Compound & Space group & System & Theory & Remark & Result \\
\hline
substitutional As at the Co site 0.1 Å below the Co/Si-terminated CoSi(100) surface & - & - & rev-vdW-DF2 & this method missed its lab check on pure metals; metastable, as the impurity lies lower away from the site & segregation energy relative to the equivalent site 4.3 Å below the surface (negative if this site is favored) -4.06 eV \\
Si & Fd$\bar{3}$m & Cr occupying an interstitial site at a (111) extrinsic fault, in the q = +1 charge state & PBEsol on r²SCAN geometries & not checked against measurements & energy of segregation to the preferred site within or next to the fault (negative when segregation is favored) 0.004 eV \\
Pt & Fm$\bar{3}$m & Pt-site P at the (111) ISF & PBEsol on r²SCAN geometries & not checked against measurements; a lower structure may be missing; may be too low, as whole planes slid & E$_{seg}$ at the site nearest the fault plane, negative for binding -0.604 eV \\
Ta & Im-3m & W on Ta's site at the top of the slip by 1/2[1-11] on (110) & DFT-r2SCAN & not checked against measurements & E$_{seg}$ at the site nearest the fault plane, negative for binding 0.219 eV; E$_{seg}$ at the most stable site near the fault, negative for binding -0.002 eV; change in fault energy per 1% of sites, estimated for a dilute random solid solution 10.9 mJ/m² \\
AlN & P6$_3$mc & Ti substituting for Al at an IDB*-type inversion domain boundary on (10$\bar{1}$0), in the q = +1 charge state & HSE06 on r²SCAN geometries & not checked against measurements & E$_{seg}$ at the site nearest the fault plane, negative for binding -0.031 eV; E$_{seg}$ at the most stable site near the fault, negative for binding -0.072 eV \\
BN & F$\bar{4}$3m & Li in an interstitial site at the intrinsic (111) stacking fault, in the q = +1 charge state & DFT-r2SCAN & not checked against measurements & minimum segregation energy over sites in the planar fault, for the side of the polar fault on which the defect has the lower energy, negative if bound to the fault -0.657 eV \\
RuAl & Pm-3m & V on Al's site at the top of the slip by [001] on (110) & DFT-r2SCAN & not checked against measurements; the reference site may not be converged; this method probably overstates the magnetism; the straight path's top, though a path that relaxes sideways is lower & E$_{seg}$ at the site nearest the fault plane, negative for binding 0.622 eV; E$_{seg}$ at the most stable site near the fault, negative for binding 0.001 eV \\
GaAs & F-43m & Tl on Ga's site at the coherent twin boundary on (111), a rotation twin, charge 0 & HSE06 on r²SCAN geometries (VASP) & not checked against measurements & E$_{seg}$ at the site nearest the fault plane, negative for binding -0.030 eV \\
GaN & F$\bar{4}$3m & N-site Te at the (111) ISF, in the q = +1 charge state & PBEsol on r²SCAN geometries & not checked against measurements & dopant segregation energy at the site closest to the fault plane, taken from the side of the polar fault with the lower dopant energy, negative values meaning segregation is favored 0.177 eV; dopant segregation energy at the most favorable site near the fault, taken from the side of the polar fault with the lower dopant energy, negative values meaning segregation is favored -0.060 eV \\
Nb & Im$\bar{3}$m & Sc replacing Nb at the coherent twin interface with (112) twin plane, after a lateral shift from the ideal structure & RPBE on r²SCAN geometries & not checked against measurements; the reference site may not be converged & E$_{seg}$ at the site nearest the fault plane, negative for binding -0.159 eV \\
SiC & F$\bar{4}$3m & C-site S at the (111) ISF, in the q = 0 charge state & PBEsol on rescaled r²SCAN geometries (VASP) & not checked against measurements; the charge may not stay on the guest & E$_{seg}$ at the site nearest the fault plane, negative for binding 0.758 eV; E$_{seg}$ at the most stable site near the fault, negative for binding 0.183 eV \\
W & Im$\bar{3}$m & Sb replacing W at the coherent twin interface with (112) twin plane & PBEsol on r²SCAN geometries & not checked against measurements & E$_{seg}$ at the site nearest the fault plane, negative for binding -0.303 eV; E$_{seg}$ at the most stable site near the fault, negative for binding -0.445 eV \\